Computed values

Be2Te7Cl6 [Pnnm, orthorhombic] by r²SCAN+rVV10 shifted to the HSE06 gap -> computed absorption threshold measured from the band-gap energy 0.42 eV, direct optical absorption onset E_onset at 10 μm⁻¹ 2.32 eV, 589 nm absorption coefficient due to k-conserving transitions 0.00 per μm, photovoltaic efficiency limit of a 0.5 μm film from direct optical transitions 14.2 %
Sc2MgRh [Fm-3m, cubic] by DFT-r2SCAN -> ħω_p 4.13 eV, root-mean-square Fermi velocity 3.97 ×10⁵ m/s, ρ_0 × λ 11.9 ×10⁻¹⁶ Ω m²
Ca6Si2NF [Fm-3m] by DFT-HSE06 -> computed E_gap 0.67 eV
ThPd6Hg [P4/mmm, tetragonal] by DFT-r2SCAN -> electron occupation of the 5d subshell per mercury atom 9.9, occupied Hg 5d band center relative to the Fermi level -7.17 eV
Sc2CuSi [Amm2, orthorhombic] by DFT-r2SCAN -> avg. Bader charge (Sc) 1.55 e, avg. Bader charge (Cu) -1.45 e, avg. Bader charge (Si) -1.65 e
Ca15NiIr4O24 [C2] by r²SCAN+U -> magnetic moment 0.05 Bohr magnetons per atom
La6SbAs2Te3 [C2/m, monoclinic] by r²SCAN+rVV10 -> magnitude of e²qQ/h at the As site 7.23 MHz, highest-frequency As NQR line 3.87 MHz
LiCaPdF6 [P42nm] by r²SCAN shifted to the HSE06 gap -> RI (long-wavelength limit) 1.60, ion-clamped dielectric constant 2.55, refractive index n (λ = 589 nm) 1.62, Δn(λ → ∞) 0.027, birefringence at a wavelength of 589 nm 0.032, direct optical absorption onset E_onset at 1 μm⁻¹ 2.70 eV
WNi6Cu [P4/mmm, tetragonal] by DFT-r2SCAN -> E_f -0.03 eV/atom
Sr2CoRuO6 [C2/m, monoclinic] by r²SCAN+U -> cell volume per atom 12.0 Å^3/atom
Ba5Y8Ni4O21 [I4/m, tetragonal] by r²SCAN+U -> avg. Bader charge (Ba) 1.53 e, avg. Bader charge (Y) 2.18 e, avg. Bader charge (Ni) 1.19 e, avg. Bader charge (O) -1.42 e
LaAgAsO [P4/nmm] by DFT-r2SCAN -> density of states at the Fermi energy 0.55 per eV per atom
Ca2Cu2In [Immm, orthorhombic] by DFT-r2SCAN -> product of resistivity and electron mean free path along the least favourable axis 35.3 ×10⁻¹⁶ Ω m²
AgSbCl6 [P42/m] by r²SCAN+rVV10 -> DOS-weighted average of E − E_VBM over occupied Cl 3p states -2.48 eV
LaRhPdSn2 [P4/nmm, tetragonal] by DFT-r2SCAN -> electron occupation of the 4d subshell per palladium atom 9.3, occupied Pd 4d band center relative to the Fermi level -3.56 eV, electron occupation of the 5s subshell per tin atom 1.3, occupied Sn 5s band center relative to the Fermi level -7.82 eV, electron occupation of the 5p subshell per tin atom 2.7, occupied Sn 5p band center relative to the Fermi level -3.06 eV
Ba2PrRuO6 [Fm-3m] by r²SCAN shifted to the HSE06 gap (remark: 4f levels left out) -> RI (long-wavelength limit) 2.24, ion-clamped dielectric constant 5.02, refractive index n (λ = 589 nm) 2.37, direct optical absorption onset E_onset at 1 μm⁻¹ 2.99 eV, computed absorption threshold measured from the band-gap energy 0.73 eV, direct optical absorption onset E_onset at 10 μm⁻¹ 3.08 eV
Nb6FeCo [Pm-3, cubic] by DFT-r2SCAN -> single-crystal elastic constant C11 343 GPa, single-crystal elastic constant C12 97.5 GPa, single-crystal elastic constant C44 56.7 GPa
Ba6Y2W3O18 [R-3m, rhombohedral] by DFT-r2SCAN -> in-plane electron effective mass m*_ab 1.2 m₀
LiLuPdSi [F-43m, cubic] by DFT-r2SCAN -> average Bader volume of Li 3.3 Å3, average Bader volume of Lu 14.6 Å3, average Bader volume of Pd 22.4 Å3, average Bader volume of Si 23.1 Å3
CaLuCuSeS2 [Cmcm, orthorhombic] by DFT-r2SCAN -> electron density-of-states effective mass 0.96 m₀, effective density of states in the conduction band at room temperature 2.4e+19 cm⁻³, energy distance from the lowest conduction band to the next 0.36 eV, effective mass (holes) 1.0 m₀, hole density-of-states effective mass 2.0 m₀, effective density of states in the valence band at room temperature 6.9e+19 cm⁻³
Ni2CoTeO6 [R3, rhombohedral] by r²SCAN+U -> average electron effective mass 0.42 m₀
FrHg3Cl7 [C2/m, monoclinic] by r²SCAN+rVV10 shifted to the HSE06 gap -> refractive index at 589 nm for light polarized at 39° to a 1.84, refractive index at 589 nm for light polarized along b 1.96, n at 589 nm along the indicatrix axis 37° from the crystallographic c axis 2.15
Th7Os3 [P63mc, hexagonal] by DFT-r2SCAN -> Fermi-level DOS projected onto Th 6d orbitals (per eV per Th atom) 0.81, Fermi-level DOS projected onto Th 5f orbitals (per eV per Th atom) 0.23, Fermi-level DOS projected onto Os 5d orbitals (per eV per Os atom) 0.29
Ba3NF3 [P21/m, monoclinic] by DFT-r2SCAN -> average Bader volume of Ba 26.7 Å3, average Bader volume of N 21.6 Å3, average Bader volume of F 17.3 Å3